Computed values

Compound & Symmetry & Case & Method & Remark & Result \\
\hline
a-InGaZnO (In:Ga:Zn = 4:2:3) & - & O atom (bonded to 2 In and 1 Zn at 1.87 to 2.08 Å), defect-free, quenched sample 2 & LAK on r²SCAN geometries & such values missed their lab check; a learned potential made the glass & quadrupole coupling C_Q of ¹⁷O 4.29 MHz \\
quartz (silicon dioxide) & P3$_{2}$21 & $\mathrm{P_{Si}}$–$\mathrm{H_{i}}$ complex, charge +1, spin 1/2, about C1 symmetry, nucleus: Si with 4 O at 1.59 to 1.68 Å, 2.83 Å from the atom with the most spin & DD-PBE0 on HSE06 geometries & this charge is never the stable one & net spin on the atom (in its Voronoi cell) 0.000 electrons \\
amorphous InGaZnO$_{4}$ quenched at 3 K/ps & - & In atom (neighbours O at 2.05, 2.10, 2.16, 2.20 and 2.30 Å; nearest metal Zn at 3.02 Å), defect-free, quenched sample 8 & LAK ΔSCF on r²SCAN geometries & not checked against measurements; a learned potential made the glass & core-level In 3d binding-energy shift (relative to its element's mean in the defect-free film) 0.37 eV \\
gas-phase ion-pair formation e⁻ + SiMe(vinyl) → SiMe⁺ + C2H3⁻ + e⁻ & - & - & PBE0-D3(BJ)//ωB97X-D3(BJ) & not checked against measurements & thermochemical threshold energy at 0 K 10.11 eV \\
HCO$_{3}$ monoanion in an aqueous medium & - & singlet, protonated at O; ligand, in any protonation state: carbonate & B3LYP-D4/C-PCM with 12 explicit outer waters & - & mean number of hydrogen bonds donated to the outer waters 1; mean number of hydrogen bonds accepted from the outer waters 5.3 \\
clean AlN(10$\bar{1}$0) & - & O atom (bonded to C, and to Al of the surface) of intact adsorbed HCOOH, coverage 1.08 per nm² & r²SCAN+rVV10 & at best metastable, as a reacted form is lower & bond length O-C 1.40 Å; bond length O-Al (to the surface) 1.76 Å; height above the adsorbate-free surface's top heavy atom 1.7 Å \\
bare (110) face of tungsten & - & reaction [CH2O]* + Hf(MeCp)2Me(OMe) → Me* + [CH2O]Hf(MeCp)2(OMe)* (Hf(MeCp)2Me(OMe) = methoxo(methyl)bis(methylcyclopentadienyl)hafnium) at a full inhibitor layer of trimethoxy(propyl)silane (bound by Si(nPr)(OMe)3 → SiC5H13O2* + CH2O* + ½ H2; 2.0 per nm²), 1.48 nm² cell & rev-vdW-DF2//r²SCAN+rVV10 & not checked against measurements; from a constrained structure, not a true saddle & transition-state energy (relative to the separated reactants) 1.08 eV; activation barrier (from the adsorbed state) 2.09 eV \\
pyridine adsorbed on chlorinated monoclinic HfO2(-111), with 2.3 terminal Cl and 6.9 bridging Cl per nm² & - & coverage 0.76 per nm², intact & r²SCAN+rVV10 & - & shortest nonbonded distance from adsorbate N to surface Hf 3.68 Å \\
2,4-dimethyl-1,3-pentadiene adsorbed on hydroxylated α-Al2O3(0001), with 15.3 bridging OH per nm² & - & coverage 0.73 per nm², intact & r²SCAN+rVV10 & not checked against measurements & adsorption energy (negative if bound) -0.76 eV \\
bixbyite indium sesquioxide & Ia$\bar{3}$ & $\mathrm{C_{O}}$–$\mathrm{V_{O}}$ complex, in its lowest form at each charge & HSE06 & not checked against measurements & change in formation energy at a hydrostatic volume change of -1.5% (charge 0) 139 meV; change in formation energy at a hydrostatic volume change of +1.5% (charge 0) -145 meV; change in formation energy at -2% biaxial strain in the (001) plane in the most favourable orientation (charge 0) 68 meV; change in formation energy at +2% biaxial strain in the (001) plane in the most favourable orientation (charge 0) -345 meV; change in formation energy at -1% strain under uniaxial stress along [110] in the most favourable orientation (charge 0) 6 meV; change in formation energy at +1% strain under uniaxial stress along [110] in the most favourable orientation (charge 0) -62 meV \\
zircon-type hafnium orthosilicate & - & $\mathrm{B_{Si}}$–$\mathrm{V_{O}}$ complex, in its lowest form at each charge & DD-r²SCAN & not checked against measurements & relaxation volume (charge +2, Fermi level at the valence band top) -1.4 Å³; relaxation volume (charge +2, Fermi level at the conduction band bottom) 6.4 Å³ \\
the aqueous cleavage of the Ge-O bond of GeF3-OGe(OH)3 (a cluster model of GeO2) by HF with H3O⁺ & - & 3 further explicit waters, etchant at 1 mol/L, its parts already together, associative path & PBE0-D3(BJ)/SMD//B3LYP-D4 & this method missed its lab check & Gibbs energy of the reactant complex relative to the separated reactants (25 °C) 26.9 kJ/mol; Gibbs energy of the first intermediate relative to the separated reactants (adduct, 25 °C) -2.9 kJ/mol; Gibbs energy of the second transition state relative to the separated reactants (Ge-F forms and H transfer, 25 °C) 23.0 kJ/mol; Gibbs energy of the second intermediate relative to the separated reactants (adduct, 25 °C) -26.1 kJ/mol; Gibbs energy of the third intermediate relative to the separated reactants (adduct, 25 °C) -22.7 kJ/mol; Gibbs energy of the fourth transition state relative to the separated reactants (Ge-O breaks and H transfer, 25 °C) 10.7 kJ/mol \\
Ru(CH$_{2}$CHCH$_{2}$)(CH$_{2}$CCH$_{2}$)_ads on ruthenium (0001) & - & - & rev-vdW-DF2 & - & shortest bond from adsorbate Ru to surface Ru 2.35 Å; shortest bond from adsorbate C to surface Ru 2.16 Å; longest C-C bond length within the adsorbate 1.46 Å; longest Ru-C bond length within the adsorbate 2.10 Å; C-H bond length within the adsorbate 1.15 Å \\
bare β-Si3N4(0001) & - & reaction GaMe3 → GaMe2* + Me* (dissociative adsorption), 1.50 nm² cell & rev-vdW-DF2//r²SCAN+rVV10 & not checked against measurements & reaction energy (from the separated reactants to the product) -3.72 eV \\
Cu$_{2}$LiGe & Fm$\bar{3}$m & r2SCAN structure & PBEsol + Boltzmann transport with a constant mean free path & the same calculation in r2SCAN missed its lab check & apparent carrier density from the size of the mean Hall coefficient at 295 K 4.01 ×10²² cm⁻³; Hall mobility at 295 K per nm of mean free path 1.67 cm²/(V s) \\
In-alloyed AlN in the layered hexagonal phase (layers held flat, 16.7% In on cation sites, ordered in full columns along c) & - & stress-free, Al40In8N48 cell & PBEsol & the same calculation in HSE06 missed its lab check & calculated band gap (counting any defect levels) 2.06 eV \\
gas-phase reaction ZrF4 + H2S → ZrF3(SH) + HF & - & - & r²SCAN-D4//PBE0-D3(BJ) & not checked against measurements; the saddle lies below the separated products; the barrier from the reactants' complex may be much higher & activation enthalpy at 298 K (one step, from separated reactants) 39.5 kJ/mol \\
the gas-phase dissociative electron attachment e⁻ + nBuOH → CH3CH2CH2CHOH + H⁻ & - & parent molecule: 1-butanol & B2GP-PLYP-D3(BJ)//ωB97X-D3(BJ) & not checked against measurements & thermochemical threshold energy at 0 K 3.41 eV \\
monoclinic gallia & - & $\mathrm{Sn_{i}}$ migration, path: the lowest for long-range travel along one line, charge +2 & PBEsol & not checked against measurements & migration barrier 1.04 eV \\
c-silicon & - & $\mathrm{As_{i}}$ defect, net spin 0 μB at charge +1 and 1 μB at charge 0 & HSE06 & - & transition level above valence band (+1/0) 0.39 eV; transition level below conduction band (+1/0) 0.75 eV \\
4H-silicon carbide & - & $\mathrm{As_{Si}}$–$\mathrm{C_{Si}}$ complex, 4H polytype, charge +1, C1 symmetry, local vibrational mode: the 3rd highest of 6 found about its light atoms, mostly of atoms other than the defect's C, in a phonon gap & r²SCAN & the defect has a further local mode, which wasn't calculated & share of the mode's kinetic energy (on a nearby C, the higher in share of 2 such) 0.16; share of the mode's kinetic energy (on a C 1.68 Å from the defect's C) 0.14; share of the mode's kinetic energy (on a C 1.67 Å from the defect's C, the higher in share of 2 such) 0.12; share of the mode's kinetic energy (on a C 1.67 Å from the defect's C, the lower in share of 2 such) 0.11; share of the mode's kinetic energy (on a nearby C, the lower in share of 2 such) 0.03; share of the mode's kinetic energy (on a C 1.69 Å from the defect's C) 0.03 \\
loss of one I atom from adsorbed CH$_{3}$I to the Al/Sc-terminated Al$_{3}$Sc(111) surface, leaving CH$_{3}$* and I* & - & - & RPBE//rev-vdW-DF2 & - & activation barrier from the adsorbed reactant 0.79 eV; energy of the transition state relative to the gas-phase reactant 0.56 eV \\
Ir (iridium) & Fm$\bar{3}$m & under a constant hydrostatic pressure of 4 GPa, in tension along [111], other stresses relaxed, stress and strain counted from the hydrostatic state & r²SCAN & past the first instability in r2SCAN & transverse strain (along [1-10], at 10% tensile strain) -1.5 %; transverse strain (along [1-10], at 12.5% tensile strain) -1.9 %; transverse strain (along [1-10], at 15% tensile strain) -2.2 %; transverse strain (along [1-10], at 17.5% tensile strain) -2.6 %; transverse strain (along [1-10], at 20% tensile strain) -2.9 %; transverse strain (along [1-10], at 22.5% tensile strain) -3.1 % \\
Cu (copper) & Fm$\bar{3}$m & $\mathrm{H_{i}}$ defect, most stable site, H next to 6 Cu, H taken from H2 gas & RPBE on rescaled r²SCAN geometries & - & solution energy (without zero-point energy) 0.59 eV; solution energy (with zero-point energy from r2SCAN) 0.60 eV \\
gaseous SiCl3(NMe2)⁺ & - & doublet, cation of: trichloro(dimethylamino)silane & ωB97X-D3(BJ) & - & zero-point energy 2.386 eV \\
amorphous In-Ga-Zn oxide (In:Ga:Zn = 5:1:3) & - & In atom (bonded to 6 O at 2.11 to 2.35 Å) (the 2nd highest in coupling of 3 such), defect-free, quenched sample 1 & r²SCAN & such values missed their lab check, which had only other elements; a learned potential made the glass & quadrupole coupling C_Q of ¹¹⁵In 132 MHz; field-gradient asymmetry η 0.51 \\
clean ($\bar{1}$11)-oriented monoclinic ZrO$_{2}$ surface & - & Hf atom (bonded to 4 N, and to 2 O of the surface) of intact adsorbed Hf(NMe2)4, coverage 0.75 per nm² & r²SCAN on r²SCAN+rVV10 geometries & - & Bader charge of Hf (ground state) 2.48 e; Bader charge of Hf (with the core hole, counting its charge) 2.52 e; adsorbate's gain of Bader electrons with the core hole (which overstates the charge transfer) 0.28 \\
amorphous In-Ga-O with In:Ga = 3:1 & - & O atom (of a hydroxyl; neighbours In at 2.23 Å (which has 6 O), In at 2.25 Å (6 O), In at 2.36 Å (6 O); H at 0.989 Å; 0.99 Å from the defect) at interstitial H (charge +1; as a hydroxyl; nearest metals In at 2.6 Å, In at 2.7 Å, In at 2.8 Å, In at 2.9 Å and In at 3.0 Å) & r²SCAN & not checked against measurements; a learned potential made the glass; includes a lasting rearrangement of the glass; without the cell's charged background, about 0.2 eV higher per unit of positive charge; with the core hole its sign may differ & initial-state O 1s binding-energy shift (relative to its element's mean in the defect-free film) 0.60 eV; initial-state O 1s binding-energy shift (relative to the same atom without the defect) 0.80 eV \\
MoCp(CO)(NO) adsorbed on Mo(110) & - & - & rev-vdW-DF2 & - & shortest bond from adsorbate Mo to surface Mo 2.60 Å; shortest bond from adsorbate C to surface Mo 2.16 Å; shortest bond from adsorbate O to surface Mo 2.08 Å; shortest bond from adsorbate N to surface Mo 2.00 Å; longest Mo-C bond length within the adsorbate 2.37 Å; longest C-C bond length within the adsorbate 1.43 Å \\
diamond-cubic Ge & Fd-3m & interstitial H, in its lowest form at each charge & r²SCAN & - & lowest principal value of the elastic dipole (positive if it expands the crystal) (charge +1, Fermi level at the valence band top) 4.3 eV; middle principal value of the elastic dipole (positive if it expands the crystal) (charge +1, Fermi level at the valence band top) 4.3 eV; highest principal value of the elastic dipole (positive if it expands the crystal) (charge +1, Fermi level at the valence band top) 8.5 eV \\
bimolecular gas-phase exchange MoOCl$_{3}$ + Si$_{2}$H$_{6}$ → MoH(O)Cl$_{2}$ + SiH$_{3}$SiH$_{2}$Cl & - & - & r²SCAN-D4//ωB97X-D3(BJ) & not checked against measurements & activation enthalpy at 298 K (from separated reactants, doublet path) 53.0 kJ/mol \\
one Pt atom on a free-standing pristine HfSe$_{2}$ monolayer with the octahedral 1T structure & - & where it lands, in a periodic sheet of 48 atoms & r²SCAN+rVV10 & - & highest filled level relative to the vacuum (on the atom's side) -5.91 eV; lowest empty level relative to the vacuum (on the atom's side) -4.88 eV \\